Calculated properties

α-quartz SiO2(0001) with 9.7 geminal silanols per nm², F-substituted at 9.7 OH sites per nm², one impact of a neutral 50 eV Ar atom, 0° incidence (along the normal), aimed 0.1 Å from the top Si atom, passing an F 1.3 Å above the top at 0.91 Å and an Si at the top at 0.10 Å, slab temperature 0 K, at the time the force on the projectile peaks by r²SCAN molecular dynamics (remark: one trajectory, not a mean) → instantaneous force on the projectile 41.3 eV/Å, d(projectile–nearest Si) 1.55 Å, projectile depth coordinate measured from the host's highest atom (positive into the solid) -1.31 Å, kinetic energy E_kin of the bombarding particle 12.33 eV
an extra Rh atom in amorphous Ga2O3, mean over cells' lowest sites by PBEsol on r²SCAN geometries (remark: not checked against measurements; a learned potential made the glass; charge or spin leaves the guest in some cells; this method may prefer other sites; inside a band) → (1+/0) defect level above the top of the valence band 2.05 eV, (0/1-) defect level above the top of the valence band 2.08 eV
amorphous In-Ga-O with In:Ga = 1:1, In atom (bonded to 6 O; to 5 O without the defect; 3.87 Å from the defect) at interstitial H (charge -1; as H on metal; nearest metals Ga at 1.8 Å, In at 1.9 Å, In at 3.0 Å, In at 3.6 Å and In at 3.7 Å) by LAK on r²SCAN geometries (remark: such values missed their lab check, which had only other elements; a learned potential made the glass; usually not the lowest form at this charge; includes a lasting rearrangement of the glass) → C_Q(¹¹⁵In) 155 MHz
monoclinic HfO2, Mg–F complex (Mg_Hf–F_O), charge 0, spin 1/2, on the O site with 3 Hf at a mean 2.08 Å, about C1 symmetry, nucleus: Hf with 7 O at 2.04 to 2.23 Å, 2.23 Å from the atom with the most spin by HSE06 (remark: this charge is never the stable one) → atomic spin population (Voronoi partitioning) -0.012 electrons, p-orbital spin population in the atom's PAW sphere -0.001 electrons, atomic d spin population ρ_d (PAW sphere) -0.012 electrons
rhombohedral YOF (R-3m), Li on Y's site by r²SCAN with HSE06 band edges → zero-phonon line for electron capture in charge state 0 4.58 eV
CuAl2 (I4/mcm), random distribution of Ge on the Al sublattice, 4% of Al sites, equivalent to 2.9 per 100 total lattice sites by PBEsol → D_calc 4.63 g/cm3, volumetric strain with respect to the ideal crystal with an equal number of sites (error bar of at least 0.5 percentage points) 0.1 %
Pbcn Hf0.5Zr0.5O2 (100) slab in vacuum (6 cation layers), layered order with alternate Hf and Zr planes, 4.9 × 5.7 × 5.2 Å reference cell for indices, -3% biaxial lattice strain, no surface passivation by r²SCAN+rVV10 (remark: not checked against measurements; it may have no barrier to the lower form; only metastable) → magnitude of the cation off-centring relative to the anions, parallel to the surface, at the centre of the film 0.081 Å, magnitude of the out-of-plane cation–anion polar displacement at the film center 0.017 Å
interstitial H near the interface of Al2O3 on Al0.25Ga0.75N(0001), 0.9 Å into the Al0.25Ga0.75N from interface 2, the N face, (000-1), of Al0.25Ga0.75N against Al2O3, bonded to 1 N at charge +1, bonded to 2 Al at charge -1 by TASK (remark: one site in one model; one charge is only metastable; the H stays a proton, with its electrons on the stack's own atoms; the same calculation in HSE06 missed its lab check) → energy of the +1/0 transition level relative to the valence-band edge of Al0.25Ga0.75N 4.42 eV
bare Ge(100), with buckled dimers (p(2×2)), reaction Ti(NMe2)3* → Ti(NMe2)2* + NMe2* (further dissociation; following Ti(NMe2)4 → Ti(NMe2)3* + NMe2*; the grafted Ti is bonded to one Ge of the surface), cell cross-section 1.28 nm² parallel to the surface by r²SCAN+rVV10 (remark: not checked against measurements; the reference surface isn't in its lowest form) → Δ_rE 3.03 eV, reaction energy to the product, at the best site found 1.22 eV
aqueous conversion of [Ce(SO4)(H2O)7]²⁺ (tricapped trigonal prismatic, singlet, ligand bound by 2 sulfuryl O) to [Ce(SO4)(H2O)6]²⁺ (dodecahedral, singlet, ligand bound by 2 sulfuryl O), balanced by liquid water; ligand, in any protonation state: sulfate by PBE0-D3(BJ)/SMD//B3LYP-D4 with no outer waters (remark: not checked against measurements) → standard Gibbs energy difference (products − reactants) at 25 °C 1.6 kJ/mol
4H-SiC (P63mc), H–Be complex (H_i–Be_Si), lowest-energy structure taken separately for each charge by DD-r²SCAN (remark: its two charges lie on unlike sites or axes; not checked against measurements) → (0/1-) defect level above the top of the valence band 0.47 eV, pressure coefficient of the (0/-1) charge transition level with respect to the valence band edge -1 meV/GPa, d(E_C − E_T)/dp, 0/-1 level 4 meV/GPa
interstitial O near the interface of amorphous HfO2 on amorphous In2O3, 6.8 Å into the amorphous In2O3 from interface 1, bonded to 1 In + 2 O at charge +2, bonded to 4 In at charge -2 by r²SCAN (remark: one site in one model; includes a wider rearrangement of the stack; the defect moves or rebonds away from this site; not converged with the cell's size; its depth differs with its charge; the same calculation in HSE06 missed its lab check) → effective correlation energy U (negative for negative-U behavior), charge state 0 1.38 eV, effective correlation energy U (negative for negative-U behavior), charge state -1 -1.02 eV
the first transition state in the aqueous cleavage of the Si-Si bond of Si(SiH3)(OH)2-SiH3 (a cluster model of silicon) by HF2⁻, no further explicit waters, etchant at 1 mol/L, associative path; at this point: Si-F forms by B3LYP-D4/C-PCM → Si(central)–Si(leaving) bond length 2.356 Å, imaginary frequency (absolute value) 63 cm^-1, Si···F distance for the bond being formed 2.016 Å, entering group–reaction centre–leaving group angle 80 deg
theta-Al2O3, Hf atom occupying an Al lattice site (Hf_Al), Al site surrounded by 6 O atoms averaging 1.93 Å away, m_tot(q = +1) = 0 μB, m_tot(q = 0) = 1 μB by DD-r²SCAN → generalised configuration coordinate offset ΔQ between the +1 and 0 charge states 2.78 amu^½ Å, max. atomic displacement, +1/0 0.18 Å
bare (110)-oriented copper surface, ordered monolayer of the amine C8H19N (R-NH2 → RNH2*, R = octyl), grafting density 5.58 molecules/nm², 1 per simulation cell by rev-vdW-DF2 (remark: this kind of calculation missed its lab check; such changes were mostly too negative; a thicker slab binds a little more weakly) → ΔWF upon coating -2.69 eV
gaseous Hf(OMe)3(OSiMe3)⁻, doublet, anion of: trimethoxo(trimethylsiloxo)hafnium by ωB97X-D3(BJ) (remark: the ion is at best metastable) → zero-point energy 6.474 eV
In2O3 (amorphous), In atom (bonded to 5 O at 2.06 to 2.26 Å), defect-free, melt-quenched sample 5 by HSE06 on r²SCAN geometries (remark: such values missed their lab check, which had only other elements; a learned potential made the glass) → C_Q(¹¹⁵In) 131 MHz
Mo(110)-(2×1) with 0.5 ML of O in threefold hollow sites, Cl atom (in ClMoO2; bonded to Mo) of the adsorbed product of the step MoO2Cl2 → MoO2Cl* + Cl*, surface coverage 0.89 nm⁻² by PBEsol ΔSCF on r²SCAN+rVV10 geometries (remark: not checked against measurements; the product may have lower forms) → Cl 2p3/2 binding energy shift relative to Cl bonded to Mo in gas-phase MoO2Cl2 (work function of the adsorbate-free surface added) -3.22 eV
diffusion of the pair of substitutional Ru and a vacancy on Al sites along the Σ3 (112)[1-10] symmetric tilt grain boundary in L12 Al3Sc by r²SCAN (remark: not checked against measurements) → ΔE_m ([1-10]) 1.61 eV, ΔE_m ([11-1]) 1.85 eV, lowest activation energy for migration along the boundary minus that in the bulk -0.42 eV, migration barrier in the easiest direction minus the bulk's, plus the segregation energy -1.05 eV
pristine AlN(10-10), surface Al atom (bonded to 3 N, and to N of the adsorbate; 0.1 Å above the adsorbate-free surface's top heavy atom) beside intact adsorbed SiMe3(NHSiMe3), surface coverage 0.59 nm⁻² by PBEsol ΔSCF on r²SCAN+rVV10 geometries (remark: its lab check passed, but had no case like this; at best metastable, as a reacted form is lower) → XPS chemical shift of Al 2p3/2 from the substrate component 0.41 eV
gaseous Ni(allyl)2, name: bis(allyl)nickel by binary-encounter-Bethe (BEB) theory on G0W0 levels//ωB97X-D3(BJ) (remark: not checked against measurements) → total electron ionization cross section at 8 eV 0.0305 Å², total electron ionization cross section at 10 eV 0.861 Å², total electron ionization cross section at 12 eV 1.96 Å², total electron ionization cross section at 15 eV 4.21 Å², total electron ionization cross section at 20 eV 8.55 Å², total electron ionization cross section at 30 eV 14.8 Å²
reaction TiCpCl3* → TiCpCl2* + Cl* on Al-terminated Al3Ti(110) precovered with 17.1 H per nm², 1.4 nm² of surface per periodic cell by harmonic transition-state theory on optB88-vdW//rev-vdW-DF2 (remark: the same calculation in rev-vdW-DF2 missed its lab check on clean surfaces' barriers; the layer rearranges into a higher form than its reference, and a lower one may exist; the search may have missed a lower arrangement of the layer; may be too fast, as any rise to the separated fragments isn't counted) → log10 k_fwd (s⁻¹) at 200 °C 10.4, log10 k_fwd (s⁻¹) at 300 °C 10.8, log10 k_fwd (s⁻¹) at 400 °C 11.1
amorphous In-Ga-Zn-O (In:Ga:Zn = 2:3:1), Ga atom (neighbours O at 1.83, 1.84 and 1.90 Å; nearest metal Zn at 2.91 Å; 1.83 Å from the defect) with the most spin in its sphere at an O vacancy (charge +1; the missing O was bonded to 1 In and 2 Ga; nearest metals Ga at 1.8 Å, In at 2.0 Å, Ga at 2.2 Å, Zn at 3.0 Å and In at 3.2 Å) by HSE06 on r²SCAN geometries (remark: a learned potential made the glass; this form is never the stable one in HSE06) → s-orbital spin population in the atom's PAW sphere 0.069 electrons, p-orbital spin population in the atom's PAW sphere 0.097 electrons, spin-up minus spin-down d occupation in the atom's PAW sphere 0.014 electrons
hydroxylated hexagonal La2O3(0001), with 10.0 OH per nm², reaction O-H* + InMe3 → O-InMe2* + CH4 (first ligand exchange), 1.20 nm² cell by rev-vdW-DF2//r²SCAN+rVV10 (remark: not checked against measurements) → adsorption energy of the reactant before it reacts (negative values mean binding) -1.31 eV, energy of reaction from isolated reactants to isolated products, at the best site identified -1.89 eV
zircon (ZrSiO4), vacancy–Al complex (V_O–Al_Si), lowest-energy structure taken separately for each charge by HSE06 (remark: not checked against measurements) → relaxation volume ΔV_rel of the 0 charge state 1.7 Å^3
adsorbate-free β-Ga2O3(010), reaction GaCl3* + PEt3(g) → GaCl3(PEt3)* at a top Ga atom (originally bonded to 3 O), simulation cell with a 1.37 nm² cross-section parallel to the surface by ωB97M-V//r²SCAN+rVV10 (remark: not checked against measurements; a state may be metastable; the surface is metastable, as it has a lower form) → reaction energy of ligand uptake -1.24 eV
single W adatom on the Ru(0001) surface whose outermost layer is one-quarter Ti by r²SCAN+rVV10 (remark: the added element's arrangement is assumed) → distance to the closest Ru atom at the energetically most favorable site 2.34 Å, Δz from the clean surface's topmost atom, at the most stable binding site 1.60 Å, Bader charge at the most stable site 0.37 e, absolute Hirshfeld spin moment of the adatom at its most stable site 0.00 μ_B
amorphous Ga-Zn-O with Ga:Zn = 1:5, O atom (bonded to 1 Ga and 2 Zn; 3.03 Å from the defect) at an O vacancy (charge +2; the missing O was bonded to 1 Ga and 2 Zn; nearest metals Zn at 1.8 Å, Zn at 1.8 Å, Ga at 2.9 Å, Zn at 3.1 Å and Zn at 3.5 Å) by LAK on r²SCAN geometries (remark: such values missed their lab check; a learned potential made the glass) → C_Q (e²qQ/h) of ¹⁷O 3.98 MHz
decomposition step of surface-bound cyclic C(CHCH3)CHCHCHCH to cyclic C(CHCH2)CHCHCHCH plus adsorbed H on Rh(100) by rev-vdW-DF2 (remark: not checked against measurements) → reaction energy with each species adsorbed separately -0.33 eV
Sn(NMe2)4 adsorbed on Si(111), with one Cl on each top Si atom, not dissociated, surface concentration 0.87E14 cm-2 by r²SCAN+rVV10 → minimum non-bonding separation of adsorbate N from surface Cl 3.16 Å, largest change in Sn–N bond distance upon adsorption 0.019 Å, largest change in C–H bond distance upon adsorption 0.012 Å
nonpolar orthorhombic Pbcn polymorph of HfO2 at cation fractions of 6.25% Ca and 12.5% Ta, zero stress, one Hf26Ta4Ca2O64 special quasirandom structure (SQS) by PBEsol (remark: not checked against measurements) → minimum pseudocubic lattice parameter 4.907 Å, intermediate axis length of the pseudocubic unit cell 5.201 Å, largest pseudocubic lattice parameter 5.697 Å
OCHCC(O)O(a) → CC(O)O(a) + HCO(a) on the iridium (100) surface by rev-vdW-DF2 (remark: this method missed its lab check) → forward activation barrier from the adsorbed reactant 1.12 eV